Simulation summary

Q: What does DFT-r2SCAN give for LiSr2Mg2AlN4 (space group No. 11)?
A: The calculated density is 3.84 g/cm^3, the formation energy ΔEcp relative to the most competing phases is 21 meV/atom and the E_coh per atom is 4.12 eV per atom.

Task: estimate the DFT-r2SCAN result for TaSbO4 (space group C2/c).
Answer: calculated density 7.40 g/cm^3 and E_coh per atom 6.03 eV per atom
Measurements on TaSbO4 (stibiotantalite, Pna21) find a density of 7.583 g/cm³ (synthetic, calculated from X-ray cell).

Q: What does DFT-r2SCAN give for OsSeS (space group Pmn21)?
A: The calculated density is 9.79 g/cm^3, the formation energy ΔEcp relative to the most competing phases is 39 meV/atom and the E_coh per atom is 4.85 eV per atom.

Q: What does r2SCAN+rVV10 give for SiBCP (space group No. 25)?
A: The calculated density is 3.09 g/cm^3, the formation energy ΔEcp relative to the most competing phases is 50 meV/atom and the E_coh per atom is 5.95 eV per atom.

Q: What does vdW-DF-cx give for Er3O3SeCl (space group No. 166)?
A: The calculated density is 7.95 g/cm^3 and the formation energy ΔEcp relative to the most competing phases is 1 meV/atom.

Task: estimate the DFT-r2SCAN result for GaNb7O12 (space group No. 1).
Answer: calculated density 6.70 g/cm^3, formation energy ΔEcp relative to the most competing phases 167 meV/atom, E_coh per atom 6.49 eV per atom and electronic DOS g(EF) 0.18 per eV per atom

Q: What does DFT-r2SCAN give for Sc2HfZr6N9 (space group No. 162)?
A: The calculated density is 7.34 g/cm^3, the formation energy ΔEcp relative to the most competing phases is 11 meV/atom, the E_coh per atom is 7.11 eV per atom and the electronic DOS g(EF) is 0.28 per eV per atom.

Q: What does DFT-r2SCAN give for Ti3C2N (space group Immm)?
A: The calculated density is 5.06 g/cm^3, the formation energy ΔEcp relative to the most competing phases is -4 meV/atom and the electronic DOS g(EF) is 0.25 per eV per atom.

Task: estimate the DFT-r2SCAN result for Tl2ZnB2O5 (space group No. 2).
Answer: calculated density 6.21 g/cm^3 and E_coh per atom 5.10 eV per atom

Q: What does DFT-r2SCAN give for ditantalum boride (Ta2B) (space group No. 164)?
A: The calculated density is 14.22 g/cm^3, the formation energy ΔEcp relative to the most competing phases is 189 meV/atom, the E_coh per atom is 7.80 eV per atom and the electronic DOS g(EF) is 0.73 per eV per atom.
In the lab, Ta2B (tetragonal, I4/mcm) shows a density of 15.21 g/cm³ (theoretical density from lattice).

Q: What does DFT-r2SCAN give for La3Si2 (space group P4/mbm)?
A: The calculated density is 5.55 g/cm^3, the formation energy ΔEcp relative to the most competing phases is 12 meV/atom, the E_coh per atom is 4.93 eV per atom and the electronic DOS g(EF) is 0.80 per eV per atom.
Experimentally, it has a density of 5.633 g/cm³ (X-ray).

Task: estimate the r2SCAN+rVV10 result for tin dioxide (SnO2) (space group No. 164).
Answer: calculated density 6.34 g/cm^3, formation energy ΔEcp relative to the most competing phases 240 meV/atom and E_coh per atom 4.77 eV per atom
Experiment gives SnO2 (P42/mnm) a density of 7 g/cm³ (288 to 298 K). Experiment gives SnO2 (tetragonal, P42/mnm) a cohesive energy of 1370 kJ/mol (atomization energy at 0 K).

Q: What does DFT-r2SCAN give for Li5Mo7N12 (space group No. 6)?
A: The calculated density is 6.47 g/cm^3, the formation energy ΔEcp relative to the most competing phases is -3 meV/atom, the E_coh per atom is 5.14 eV per atom and the electronic DOS g(EF) is 0.13 per eV per atom.

Task: estimate the DFT-r2SCAN result for La3Mg3Ni2Rh (space group No. 189).
Answer: calculated density 5.83 g/cm^3, formation energy ΔEcp relative to the most competing phases 25 meV/atom, E_coh per atom 3.85 eV per atom and electronic DOS g(EF) 0.67 per eV per atom

Q: What does DFT-PBEsol give for ScTi2O4 (space group Cmmm)?
A: The calculated density is 4.67 g/cm^3, the formation energy ΔEcp relative to the most competing phases is 197 meV/atom and the electronic DOS g(EF) is 0.46 per eV per atom.

Q: What does r2SCAN+rVV10 give for LiAuF4 (space group Cmc21)?
A: The calculated density is 6.18 g/cm^3, the formation energy ΔEcp relative to the most competing phases is 52 meV/atom and the E_coh per atom is 3.34 eV per atom.

Task: estimate the DFT-r2SCAN result for Li6UZr2N6 (space group No. 162).
Answer: calculated density 5.70 g/cm^3, formation energy ΔEcp relative to the most competing phases 21 meV/atom and E_coh per atom 4.90 eV per atom

Q: What does DFT-r2SCAN give for RbTi3N4 (space group No. 166)?
A: The calculated density is 5.12 g/cm^3, the formation energy ΔEcp relative to the most competing phases is 47 meV/atom, the E_coh per atom is 5.71 eV per atom and the electronic DOS g(EF) is 0.32 per eV per atom.

Task: estimate the DFT-r2SCAN result for CoNi2OsRh2IrPt3 (space group P4mm).
Answer: calculated density 16.59 g/cm^3, E_coh per atom 5.79 eV per atom and electronic DOS g(EF) 0.883 per eV per atom

Q: What does DFT-PBEsol give for SrPd2Bi2 (space group No. 139)?
A: The calculated density is 9.34 g/cm^3, the formation energy ΔEcp relative to the most competing phases is 63 meV/atom and the electronic DOS g(EF) is 0.37 per eV per atom.

Q: What does r2SCAN+rVV10 give for CsSeS (space group No. 2)?
A: The calculated density is 3.89 g/cm^3 and the E_coh per atom is 3.02 eV per atom.

Q: What does DFT-r2SCAN give for TaMo2Sn (space group No. 129) (without spin polarization)?
A: The calculated density is 10.83 g/cm^3, the E_coh per atom is 5.48 eV per atom and the electronic DOS g(EF) is 0.893 per eV per atom.

Q: What does DFT-r2SCAN give for ScAlO3 perovskite (space group Pnma)?
A: The calculated density is 4.29 g/cm^3, the formation energy ΔEcp relative to the most competing phases is 15 meV/atom and the E_coh per atom is 6.80 eV per atom.
When it is measured, the density is 4.28 g/cm³ (perovskite).

Task: estimate the r2SCAN+rVV10 result for Mg4RuBr4Cl6 (space group No. 12).
Answer: calculated density 3.49 g/cm^3, formation energy ΔEcp relative to the most competing phases 30 meV/atom and E_coh per atom 3.56 eV per atom

Task: estimate the DFT-r2SCAN result for SrLaAlGeO6 (space group No. 216).
Answer: calculated density 6.40 g/cm^3, formation energy ΔEcp relative to the most competing phases 30 meV/atom and E_coh per atom 6.07 eV per atom

Task: estimate the r2SCAN+rVV10 result for NiCoCrNbO6 (space group R-3).
Answer: calculated density 5.80 g/cm^3, formation energy ΔEcp relative to the most competing phases 49 meV/atom and E_coh per atom 5.87 eV per atom

Q: What does r2SCAN+rVV10 give for Zn3Sb2As2O6F6 (space group No. 42)?
A: The calculated density is 5.11 g/cm^3, the formation energy ΔEcp relative to the most competing phases is 9 meV/atom and the E_coh per atom is 4.02 eV per atom.

Q: What does DFT-r2SCAN give for Li3Cd2SbO6 (space group No. 12)?
A: The calculated density is 5.90 g/cm^3 and the E_coh per atom is 3.95 eV per atom.

Q: What does r2SCAN+rVV10 give for Li12Ca6PbSi5S24 (space group No. 16)?
A: The calculated density is 2.56 g/cm^3, the formation energy ΔEcp relative to the most competing phases is 39 meV/atom and the E_coh per atom is 4.26 eV per atom.

Task: estimate the DFT-r2SCAN result for CaF2 (space group P42/mnm).
Answer: calculated density 2.73 g/cm^3, formation energy ΔEcp relative to the most competing phases 83 meV/atom and E_coh per atom 5.44 eV per atom
In the lab, CaF2 (Fm-3m) shows a cohesive energy of 1548 kJ/mol (298 K, enthalpy of atomization at 25 C). In the lab, CaF2 (cubic, Fm-3m) shows a density of 3.18 g/cm³ (293 K).

Q: What does r2SCAN+rVV10 give for Ti4BN2 (space group No. 63)?
A: The calculated density is 5.00 g/cm^3, the formation energy ΔEcp relative to the most competing phases is 24 meV/atom, the E_coh per atom is 6.57 eV per atom and the electronic DOS g(EF) is 0.36 per eV per atom.

Task: estimate the r2SCAN+rVV10 result for pyrochlore indium germanate.
Answer: calculated density 7.03 g/cm^3, formation energy ΔEcp relative to the most competing phases -14 meV/atom and E_coh per atom 4.92 eV per atom